amorphous SiO2 with 4.1 OH/nm², band of the Si-O stretch of OH bonded to Si (mixed with the motion of the slab's own bonds; the lower in wavenumber of 2 such; 4 modes per cell) at the reacting site before the step O-H* + SiMe2(NMe2)2 → O-SiMe(NMe2)2* + CH4, 1.5 nm² per periodic cell; rev-vdW-DF2 (remark: not checked against measurements; one small patch, and a learned potential made the glass); IR intensity per cell from the dynamic dipole normal to the surface: 250 km/mol